AMSET without the carriers' screening of phonons (r²SCAN's bands fitted to HSE06's, with spin-orbit coupling) gives K2Pd3Se4 (Fddd) a hole mobility at 600 K (AMSET) of 4 cm²/Vs, a maximum p-type power factor at 600 K from AMSET of 6.6 μW/(cm K²), a Seebeck coefficient calculated with AMSET at 600 K and a hole concentration of 10¹⁹ cm⁻³ of 482 μV K⁻¹, a dimensionless figure of merit at 600 K, optimized over hole concentration, for an assumed phonon thermal conductivity of 0.34, a hole mobility μh at 600 K along the second-highest-mobility axis (AMSET) of 6 cm²/Vs and an inverse hole lifetime due to polar phonons in the impurity-free crystal at 600 K of 260.6 per ps.